{"formula": "Ba1 Na2 O4 Sn1", "sg": "P-6m2", "xc": "GGA-PBE", "atomic volume [Å³/atom]": 18.1}
{"formula": "Cd2 Se1 Te1", "sg": "R-3m", "xc": "GGA-PBE", "atomic volume [Å³/atom]": 26.5}